TlCl (Fm-3m, No. 225) by r2SCAN+SOC → G_VRH 6.75 GPa, Young's modulus (Voigt–Reuss–Hill average) 18.37 GPa, c11 48.29 GPa, c12 9.09 GPa, c44 2.65 GPa, ν_VRH 0.362 [measured: TlCl (Pm-3m): shear modulus = 9.2 GPa, Young's modulus = 24 GPa, Poisson's ratio = 0.33]
Ti4InAlC2 (P-6m2, No. 187) by PET-OMAD-S (machine-learned potential) → G_VRH 93.15 GPa, Young's modulus (Voigt–Reuss–Hill average) 225.5 GPa, c11 269.0 GPa, c12 72.91 GPa, c13 61.81 GPa, c33 240.2 GPa
In2GaSb3 (P3m1, No. 156) by PET-OMat-S (machine-learned potential) → G_VRH 18.78 GPa, Young's modulus (Voigt–Reuss–Hill average) 48.29 GPa, c11 66.20 GPa, c12 25.62 GPa, c13 20.00 GPa, c33 74.39 GPa
AgCoNiAl3 (P3m1, No. 156) by PET-OMat-S (machine-learned potential) → G_VRH 48.90 GPa, Young's modulus (Voigt–Reuss–Hill average) 130.7 GPa, c11 236.4 GPa, c12 97.87 GPa, c13 85.41 GPa, c33 195.5 GPa
InGa3AlN5 (P1, No. 1), P1 order with 80% unlike pairs by GFN1-xTB (tight binding) → G_VRH 46.06 GPa, Young's modulus (Voigt–Reuss–Hill average) 118.9 GPa, highest Γ-point phonon frequency of the simulation cell 516.2 cm⁻¹, energy relative to the Cm ordering -9.493 meV/atom
In2TlAlSb4 (P-4m2, No. 115) by MACE-MPA-0 (machine-learned potential) → G_VRH 16.61 GPa, Young's modulus (Voigt–Reuss–Hill average) 43.98 GPa, c11 70.31 GPa, c12 19.88 GPa, c13 34.94 GPa, c33 55.33 GPa
TiMo2NbO8 (Immm, No. 71) by CHGNet 0.3.0 (machine-learned potential) (remark: doubtful: it relaxed to a cell whose proportions differ from the given one's by over 8%) → G_VRH 35.87 GPa, Young's modulus (Voigt–Reuss–Hill average) 99.77 GPa, ν_VRH 0.391, longitudinal sound velocity vl (polycrystalline) 6.127 km/s, aggregate shear-wave velocity VS 2.595 km/s, Debye characteristic temperature from elastic data 381.9 K
ordered HfSe0.5Te1.5 (Pm, No. 6) by PET-MAD-S 1.6 (machine-learned potential) → G_VRH 14.42 GPa, Young's modulus (Voigt–Reuss–Hill average) 34.66 GPa, ν_VRH 0.202, longitudinal sound velocity vl (polycrystalline) 2.295 km/s, aggregate shear-wave velocity VS 1.402 km/s, Debye characteristic temperature from elastic data 146.9 K